Computed values

Formula; Symmetry; Case; Theory; Result; measured
In3Sn; Cmmm; +0.75% biaxial strain in the (010) plane; PBE; "a 7.268 Å; unit cell dimension b 9.007 Å; c 3.404 Å; volumetric mass density 6.902 g cm⁻³; mean nearest-neighbour (NN) spacing 3.357 Å; shortest bond length from In to its first coordination sphere 3.357 Å"; -
CuAgBr₂; #160; -3% strain applied along the [0001] axis; PBEsol; "a 4.123 Å; c 20.42 Å; volumetric mass density 5.489 g cm⁻³; mean nearest-neighbour (NN) spacing 2.481 Å; shortest bond length from Cu to its first coordination sphere 2.428 Å; d_max from Cu to its first coordination shell 2.460 Å"; -
zirconium carbosulfide MAX phase; -; P = 2.5 GPa; PBEsol; "a 3.372 Å; c 12.06 Å; volumetric mass density 6.334 g cm⁻³; mean nearest-neighbour (NN) spacing 2.386 Å; shortest bond length from C to its first coordination sphere 2.300 Å; d_max from C to its first coordination shell 2.300 Å"; "Zr2CS (P63/mmc) at ambient pressure: density 6.2 g/cm³; Zr2CS (hexagonal, P63/mmc) at ambient pressure: a = 3.4, c = 12.11 Å"
YAlN₂; #166; P = 12 GPa; PBEsol; "a 3.136 Å; c 15.07 Å; volumetric mass density 5.588 g cm⁻³; mean nearest-neighbour (NN) spacing 2.159 Å"; -
MnSnSb; #70; -; PBE; "a 5.376 Å; unit cell dimension b 9.603 Å; c 19.17 Å"; -
Mg₂Sn₂As₃; #160; biaxially strained by -3% in the (101̄0) plane; PBE; "a 4.096 Å; c 34.30 Å; volumetric mass density 5.248 g cm⁻³; mean nearest-neighbour (NN) spacing 2.721 Å; shortest bond length from Mg to its first coordination sphere 2.630 Å; d_max from Mg to its first coordination shell 2.941 Å"; -
Li2I3; R-3c; at 8 GPa; PBE; "a 6.355 Å; c 20.30 Å; volumetric mass density 5.536 g cm⁻³; mean nearest-neighbour (NN) spacing 2.724 Å; avg. NN distance at the Li site (7 neighbors) 2.802 Å"; -
CaIn2Si2; P4mm; +1.5% uniaxial strain along [001]; PBEsol; "a 4.337 Å; c 7.261 Å; volumetric mass density 3.962 g cm⁻³; mean nearest-neighbour (NN) spacing 2.786 Å; shortest bond length from Si to its first coordination sphere 2.691 Å; d_max from Si to its first coordination shell 3.171 Å"; -
LaAsTe₃; #11; -; PBE; "a 6.036 Å; unit cell dimension b 7.299 Å; c 7.284 Å; volumetric mass density 6.348 g cm⁻³; mean nearest-neighbour (NN) spacing 2.769 Å; lattice angle β of the conventional cell 103.4 deg"; -
Ta2O5; I4/mmm; -; LDA; "a 5.215 Å; c 9.540 Å; volumetric mass density 5.656 g cm⁻³; mean nearest-neighbour (NN) spacing 1.897 Å"; Ta2O5 (orthorhombic): density 8 g/cm³
geikielite (MgTiO3); R-3; at 2.5 GPa; r2SCAN; "a 5.036 Å; c 13.78 Å; volumetric mass density 3.956 g cm⁻³; mean nearest-neighbour (NN) spacing 1.900 Å; avg. NN distance at the Ti site (6 neighbors) 1.979 Å"; "MgTiO3 (R-3) at ambient pressure: density 4 g/cm³; MgTiO3 (geikielite, ilmenite type, R-3) at ambient pressure: a = 5.054, c = 13.898 Å (299 K, X-ray diffraction)"
Ga₄Al₂P₅As; #25; -; PBEsol; "a 3.879 Å; unit cell dimension b 3.880 Å; c 16.44 Å; volumetric mass density 3.775 g cm⁻³; mean nearest-neighbour (NN) spacing 2.370 Å; shortest bond length from Ga to its first coordination sphere 2.362 Å"; -
ordered Mg₀.₂₅Cd₀.₂₅Zn₀.₅S; #156; -1% strain applied along the [0001] axis; PBE; "a 3.985 Å; c 12.93 Å; volumetric mass density 3.695 g cm⁻³; mean nearest-neighbour (NN) spacing 2.393 Å; shortest bond length from Mg to its first coordination sphere 2.439 Å; d_max from Mg to its first coordination shell 2.457 Å"; -
Hf₂CN; #6; -; r2SCAN; "a 5.605 Å; unit cell dimension b 3.239 Å; c 7.921 Å; volumetric mass density 13.27 g cm⁻³; mean nearest-neighbour (NN) spacing 2.260 Å; lattice angle β of the conventional cell 90.01 deg"; -
V11ReB8; P2/m; -; PBE; "a 5.746 Å; unit cell dimension b 3.025 Å; c 11.50 Å; lattice angle β of the conventional cell 90.00 deg"; -
Hf₂ZrCr₂Si₃; #63; -; PBE; "a 3.555 Å; unit cell dimension b 10.90 Å; c 13.23 Å"; -
ordered In₀.₂₅Ga₀.₂₅Al₀.₅Sb₀.₂₅As₀.₇₅; #6; -; PBEsol; "a 7.230 Å; unit cell dimension b 4.157 Å; c 7.231 Å; volumetric mass density 4.738 g cm⁻³; mean nearest-neighbour (NN) spacing 2.524 Å; lattice angle β of the conventional cell 109.4 deg"; -
HfCrSb2; P-3m1; +2% biaxial strain in the (0001) plane; PBEsol; "a 4.073 Å; c 6.095 Å; volumetric mass density 8.988 g cm⁻³; mean nearest-neighbour (NN) spacing 2.756 Å; shortest bond length from Hf to its first coordination sphere 2.908 Å; d_max from Hf to its first coordination shell 3.047 Å"; -
MgTe; P63/mmc; at 4 GPa; LDA; "a 4.699 Å; c 5.880 Å; volumetric mass density 4.487 g cm⁻³; mean nearest-neighbour (NN) spacing 2.713 Å; shortest bond length from Mg to its first coordination sphere 2.713 Å; d_max from Mg to its first coordination shell 2.940 Å"; MgTe (wurtzite, P63mc) at ambient pressure: density 3.85 g/cm³
Zr₅C₂N₃; #166; -; PBEsol; "a 3.257 Å; c 39.85 Å; volumetric mass density 7.104 g cm⁻³; mean nearest-neighbour (NN) spacing 2.285 Å"; -
hafnia; #29; +2% strain applied along the [100] axis; PBE; "a 5.373 Å; unit cell dimension b 5.023 Å; c 5.067 Å; volumetric mass density 10.22 g cm⁻³; mean nearest-neighbour (NN) spacing 2.063 Å; shortest bond length from O to its first coordination sphere 2.036 Å"; unstrained HfO2 (phase not stated): density 10.108 g/cm³ (X-ray diffraction)
ordered W₀.₈Mo₀.₂N; #187; -0.5% strain applied along the [0001] axis; r2SCAN; "a 2.863 Å; c 14.39 Å; volumetric mass density 14.65 g cm⁻³; mean nearest-neighbour (NN) spacing 2.178 Å; shortest bond length from W to its first coordination sphere 2.149 Å; d_max from W to its first coordination shell 2.199 Å"; -
Ga₂AsBi; #156; -; PBE; "a 4.302 Å; c 7.111 Å; volumetric mass density 6.169 g cm⁻³; mean nearest-neighbour (NN) spacing 2.582 Å; shortest bond length from Ga to its first coordination sphere 2.516 Å; d_max from Ga to its first coordination shell 2.785 Å"; -
BiSbTe3; P2/m; +2% uniaxial strain along [010]; PBE+D3(BJ); "a 7.451 Å; unit cell dimension b 4.395 Å; c 10.36 Å; volumetric mass density 7.160 g cm⁻³; mean nearest-neighbour (NN) spacing 3.044 Å; shortest bond length from Te to its first coordination sphere 2.989 Å"; -